Computed values

wurtzite GaN (space group P63mc), silicon incorporated on the nitrogen sublattice (Si_N), charge q = 0, spin moment 1 μB, n_def = 1×10²⁰ cm⁻³, orientationally averaged / r2SCAN + T-matrix and Boltzmann transport (remark: this method missed its lab check; leaves out scattering by the defect's spin or reorientation; the change in the bonds probably reaches beyond the atoms calculated) / lattice thermal conductivity κL at 300 K in the mass-only approximation for defect scattering: 234 W/mK / κ_lat at 300 K with the defect modeled as a pure force-constant perturbation: 78.3 W/mK
wurtzite AlN, cobalt incorporated on the aluminum sublattice (Co_Al), charge state +2, free-carrier scattering neglected, defect concentration 1 × 10²⁰ cm⁻³, directionally averaged / PBEsol (partly with r2SCAN force constants) + T-matrix and Boltzmann transport (remark: the same calculation in r2SCAN missed its lab check on dopants that give free carriers; the defect's scattering is probably a little low; from a small supercell, whose images affect the defect strongly) / LTC at 300 K with a 20 nm boundary MFP: 26.5 W/mK / LTC at 300 K with a 100 nm boundary MFP: 53.6 W/mK / LTC at 300 K with a 1000 nm boundary MFP: 96.1 W/mK
ZnInGaO4 (space group R3m), cerium incorporated on the zinc sublattice (Ce_Zn), ordered cell, q = +2, no phonon-electron scattering, n_def = 1e20 cm⁻³, isotropic average / r2SCAN + T-matrix and Boltzmann transport (remark: this method missed its lab check on dopants that give free carriers; the defect's scattering is probably a little low; the real, disordered material conducts heat much less well) / κ_lat at 300 K with the defect modeled as a pure force-constant perturbation: 15.6 W/mK
beta-Si3N4 (space group P63/m), interstitial Zn, neutral, 1e20 defects/cm³, averaged over directions / PBEsol (partly with r2SCAN force constants) + T-matrix and Boltzmann transport (remark: the same calculation in r2SCAN missed its lab check; this method makes the pure crystal's conductivity far too high; rough, as an atom is too loosely held to be harmonic) / lattice thermal conductivity κL at 300 K with the defect modeled as a massless force-constant perturbation: 103 W/mK
4H-SiC (space group P63mc), rhenium incorporated on the carbon sublattice (Re_C), 4H polytype, C k site, charge state +3, Re relaxed off-site, free-carrier scattering neglected, directionally averaged / r2SCAN + T-matrix and Boltzmann transport (remark: this method missed its lab check on dopants that give free carriers; the defect's scattering is probably a little low) / phononic thermal conductivity at 300 K with 1 × 10¹⁷ defects per cubic centimeter: 422 W/mK / κL at 300 K with 1 × 10¹⁸ defects/cm³: 378 W/mK / lattice thermal conductivity (LTC) with 1 × 10^19 defects/cm^3 at T = 300 K: 251 W/mK / lattice thermal conductivity at 300 K for a defect concentration of 1 × 10²⁰ cm⁻³: 98.0 W/mK
C (space group Fd-3m), substitutional tellurium atom (Te_C), defect charge +1, spin moment 1 μB, 1×10²⁰ defects per cm³, phonon-electron scattering not included / r2SCAN + T-matrix and Boltzmann transport (remark: this method missed its lab check on dopants that give free carriers; leaves out scattering by the defect's spin or reorientation) / lattice thermal conductivity κL at 300 K in the mass-only approximation for defect scattering: 520 W/mK / κ_lat at 300 K with the defect modeled as a pure force-constant perturbation: 493 W/mK
β-Ga2O3, interstitial carbon (C_i), defects of charge +4, no scattering by free electrons or holes, mean over crystal directions / r2SCAN + T-matrix and Boltzmann transport (remark: this method missed its lab check on dopants that give free carriers; the defect's scattering is probably a little low) / phononic thermal conductivity at 300 K with 1 × 10¹⁷ defects per cubic centimeter: 18.7 W/mK / κL at 300 K with 1 × 10¹⁸ defects/cm³: 18.4 W/mK / lattice thermal conductivity (LTC) with 1 × 10^19 defects/cm^3 at T = 300 K: 16.3 W/mK / lattice thermal conductivity at 300 K for a defect concentration of 1 × 10²⁰ cm⁻³: 9.48 W/mK / 300 K lattice thermal conductivity at a defect density of 1E21 cm-3: 3.52 W/mK
BN (space group F-43m), interstitial Fe, charge -1, 1 unpaired electron, no free-carrier scattering / HSE06 (partly with r2SCAN force constants) + T-matrix and Boltzmann transport (remark: the same calculation in r2SCAN missed its lab check on dopants that give free carriers; the defect's scattering is probably a little low; leaves out scattering by the defect's spin or reorientation; may not be converged in the phonon mesh; from a small supercell, whose images affect the defect strongly) / phononic thermal conductivity at 300 K with 1 × 10¹⁷ defects per cubic centimeter: 898 W/mK / κL at 300 K with 1 × 10¹⁸ defects/cm³: 852 W/mK / lattice thermal conductivity (LTC) with 1 × 10^19 defects/cm^3 at T = 300 K: 622 W/mK / lattice thermal conductivity at 300 K for a defect concentration of 1 × 10²⁰ cm⁻³: 243 W/mK
zincblende GaAs, tantalum incorporated on the gallium sublattice (Ta_Ga), +2 charge state, excluding phonon scattering by free carriers / HSE06 (partly with r2SCAN force constants) + T-matrix and Boltzmann transport (remark: the same calculation in r2SCAN missed its lab check on dopants that give free carriers; the defect's scattering is probably a little low; from a small supercell, whose images affect the defect strongly) / phononic thermal conductivity at 300 K with 1 × 10¹⁷ defects per cubic centimeter: 46.1 W/mK / κL at 300 K with 1 × 10¹⁸ defects/cm³: 45.1 W/mK / lattice thermal conductivity (LTC) with 1 × 10^19 defects/cm^3 at T = 300 K: 38.5 W/mK / lattice thermal conductivity at 300 K for a defect concentration of 1 × 10²⁰ cm⁻³: 20.9 W/mK / 300 K lattice thermal conductivity at a defect density of 1E21 cm-3: 7.53 W/mK